First-principles data

With r2SCAN+D3(BJ), we obtain for a neutral As vacancy in Al3AsSb2 (space group I-4m2) (54-atom cell) (remark: doubtful) a total spin moment per cell of 0.499 μB and a highest spin moment of any atom of 0.039 μB.
Calculations on the Bi_Te defect in SrLaAgS2Te (space group Cmcm) (16.7% Bi) with PBEsol+D3 (remark: doubtful: the k-mesh, or the interpolation on it, may be too coarse) yield a total spin moment per cell of 0.333 μB and a highest spin moment of any atom of 0.155 μB.
With r2SCAN+D3(BJ), we obtain for the C_N defect in AgH3NBr (space group P21/m) (1 in 12) a total spin moment per cell of 1 μB and a highest spin moment of any atom of 0.138 μB.
With r2SCAN+rVV10, we obtain for the Hg_Ga defect in Mg2GaSbN4 (space group Pmn21) (1 in 4) a total spin moment per cell of 1 μB and a highest spin moment of any atom of 0.448 μB.
With DFT-PBEsol, we obtain for the As_C defect in magnesium carbodiimide (space group R-3m) (1 in 8) a total spin moment per cell of 1 μB and a highest spin moment of any atom of 0.230 μB.
With optB86b-vdW, we obtain for the V_In^0 defect in Sc3In2AlN6 (space group P2/m) (24-atom cell) (remark: doubtful) a total spin moment per cell of 0.111 μB and a highest spin moment of any atom of 0.044 μB.
With DFT-PBEsol, we obtain for the Tl_I^0 defect (site 1 of 2) in K2ScTlI6 (space group R3) (30-atom cell) a total spin moment per cell of 0.000 μB and a highest spin moment of any atom of 0.180 μB.
With HLE17, we obtain for the Ir_Si defect in low cristobalite (silicon(IV) oxide) (1 in 8) a total spin moment per cell of 3 μB and a highest spin moment of any atom of 1.797 μB.